Calculations on Mg5S2Se2Te (R3m) with PBEsol yield a direction-averaged hole mass mh (harmonic mean) of 0.463 m_0.
Calculations on AuAlO2 (R-3m) with LDA yield a direction-averaged hole mass mh (harmonic mean) of 0.373 m_0, a Voigt–Reuss–Hill shear modulus of 80.06 GPa, a Hill-averaged Young's modulus of 212.9 GPa, a c11 of 341.2 GPa and a c12 of 109.8 GPa.
With PBEsol, we obtain for ordered Ge0.75Si0.25O2 (C2/m) (-0.8% axial strain in the [001] direction) a direction-averaged hole mass mh (harmonic mean) of 1.294 m_0, a strain energy per atom of 0.408 meV per atom and an applied uniaxial stress (σ > 0 for tension) of -1.564 GPa.
Calculations on InGaPAs (I212121) (uniaxial ε_[010] = -1.5%, ε⊥ = 0) with PBEsol yield a direction-averaged hole mass mh (harmonic mean) of 0.082 m_0, a strain energy per atom of 1.813 meV per atom and an applied uniaxial stress (σ > 0 for tension) of -1.525 GPa.
Calculations on InAgTi2O6 (I-42m) with revTPSS yield a direction-averaged hole mass mh (harmonic mean) of 2.121 m_0.
With PBE, we obtain for ordered Sc0.5Ga0.5N (P3m1) ((11-20)-plane biaxial strain: +3%) (remark: doubtful) a direction-averaged hole mass mh (harmonic mean) of 0.931 m_0.
With PBEsol, we obtain for tetragonal ZrOS (P4/nmm) (+3% uniaxial strain along [110]) a direction-averaged hole mass mh (harmonic mean) of 0.488 m_0, a strain energy per atom of 8.975 meV per atom and an applied uniaxial stress (σ > 0 for tension) of 7.068 GPa.
Calculations on In4GaAlN6 (Cm) (-3.6% axial strain in the [100] direction) with r²SCAN yield a direction-averaged hole mass mh (harmonic mean) of 0.302 m_0, a strain energy per atom of 11.49 meV per atom and an applied uniaxial stress (σ > 0 for tension) of -7.074 GPa.
Calculations on GeBi2In2S7 (P-3m1) with LDA yield a direction-averaged hole mass mh (harmonic mean) of 0.860 m_0.
Calculations on HfGeTi2O8 (Pmm2) with LDA yield a direction-averaged hole mass mh (harmonic mean) of 2.276 m_0.
Calculations on B2PN (P-4m2) with r²SCAN yield a direction-averaged hole mass mh (harmonic mean) of 0.276 m_0.
Calculations on ordered CdS0.6Se0.4 (R3m) ((11-20)-plane biaxial strain: -1.5%) with PBE+D3 yield a direction-averaged hole mass mh (harmonic mean) of 0.257 m_0.
Calculations on ordered Na1.5Li1.5P (P3m1) with PBE yield a direction-averaged hole mass mh (harmonic mean) of 0.483 m_0, a c11 of 40.76 GPa, a c12 of 41.25 GPa, a c13 of 8.15 GPa and a c33 of 75.80 GPa.
Calculations on ordered W0.25Mo0.75Te2 (Pmm2) with PBE (remark: doubtful) yield a direction-averaged hole mass mh (harmonic mean) of 1.515 m_0.
Calculations on MgSn4O5 (R3m) with PBE yield a direction-averaged hole mass mh (harmonic mean) of 4.328 m_0.
With PBE, we obtain for HfZrGeO6 (P3m1) a direction-averaged hole mass mh (harmonic mean) of 0.998 m_0.
With PBE, we obtain for PbCaHf2O6 (P4/mmm) (at 3 GPa) (remark: doubtful) a direction-averaged hole mass mh (harmonic mean) of 0.544 m_0.
With optB88-vdW, we obtain for ordered Hf0.75Zr0.25O2 (Cmmm) (pressure: 15 GPa) (remark: doubtful) a direction-averaged hole mass mh (harmonic mean) of 0.728 m_0.
With PBE, we obtain for a two-dimensional crystal of GeBi2Te4 a direction-averaged hole mass mh (harmonic mean) of 0.509 m_0.
With WC, we obtain for Sc5In2N7 (R-3m) a direction-averaged hole mass mh (harmonic mean) of 0.403 m_0.
With WC, we obtain for ordered Rb0.4K0.6Cl (C2/m) ((010)-plane biaxial strain: -1.2%) a direction-averaged hole mass mh (harmonic mean) of 1.259 m_0, a strain energy per atom of 1.146 meV per atom and an average in-plane stress (tensile positive) of -0.593 GPa.
With LDA, we obtain for MgCdZnS3 (P3m1) (remark: doubtful) a direction-averaged hole mass mh (harmonic mean) of 0.632 m_0.
With PW91, we obtain for Bi2FeAlO6 (R3) (remark: doubtful) a direction-averaged hole mass mh (harmonic mean) of 4.489 m_0.
Calculations on BaSi6N8 (Imm2) (+5.4% shear strain between [001] and [010]) with PBEsol yield a direction-averaged hole mass mh (harmonic mean) of 1.775 m_0, a strain energy per atom of 8.166 meV per atom and a σ_shear of 4.051 GPa.